| formula | symmetry | method | remark | ΔHf [eV/atom] |
|---|---|---|---|---|
| IrTeBr | #59 | PBEsol | doubtful: it includes the strain energy of another functional's geometry | -0.21 |
| Au-Cu-Ag compound AuCu2Ag | #119 | r2SCAN+SOC | - | 0.02 |